Calculated properties

Q: What does a mean-field microkinetic model on optB88-vdW//rev-vdW-DF2 (worse than guessing on published processes) give for CoSi$_{2}$ thermal ALD (CpCo(CO)2 → SiH$_{3}$Cl) on Co/Si-terminated CoSi$_{2}$(110) (doses: 10 Pa for 2 s then 100 Pa for 10 s, with 5 s purges) (remark: this model missed its lab check; the precursor already loosens a ligand as it lands; the model has no sink for the precursor's carbon, so any that stays limits growth; saturation is unsure, as dense layers rebuild the surface; no growth of CoSi2, with solid C favoured; that may be false, as this functional puts deposition too far uphill)?
A: The net Co atom uptake per ALD cycle at 400 °C is 0.00 atoms/nm² and the net Si atom uptake per ALD cycle at 400 °C is 0.00 atoms/nm².

Task: estimate the result of a mean-field microkinetic model on rev-vdW-DF2 (worse than guessing on published processes) for CoSi thermal ALD with alternating Co(CO)$_{3}$(NO) and Si$_{2}$H$_{6}$ pulses, Co(CO)$_{3}$(NO) first, on CoSi(100) with mixed Co–Si termination (doses: 10 Pa for 2 s then 100 Pa for 10 s, with 5 s purges) (remark: this model missed its lab check; growth from the precursor alone may be false; the model has no sink for the precursor's carbon, so any that stays limits growth; saturation is unsure, as dense layers rebuild the surface; no growth of CoSi, with solid SiO2 favoured; that may be false, as this functional puts deposition too far uphill; the precursor alone deposits more if its residues can form a compound; not yet steady).
Answer: net Co atom uptake per ALD cycle at 200 °C 0.12 atoms/nm² and net Si atom uptake per ALD cycle at 200 °C 0.24 atoms/nm²

Q: What does a mean-field microkinetic model on optB88-vdW//rev-vdW-DF2 (worse than guessing on published processes) give for thermal ALD of Co on Co(0001) from Co(CH2CHCH2)(CO)3, then (CH3)3CNH2 (doses: 10 Pa for 2 s then 100 Pa for 10 s, with 5 s purges) (remark: this model missed its lab check; the model has no sink for the precursor's carbon, so any that stays limits growth; saturation is unsure, as dense layers rebuild the surface; no growth of Co, with solid C favoured; that may be false, as this functional puts deposition too far uphill)?
A: The net Co atom uptake per ALD cycle at 100 °C is 0.00 atoms/nm², the net Co atom uptake per ALD cycle at 200 °C is 0.00 atoms/nm², the net Co atom uptake per ALD cycle at 300 °C is 0.00 atoms/nm² and the net Co atom uptake per ALD cycle at 400 °C is 0.00 atoms/nm².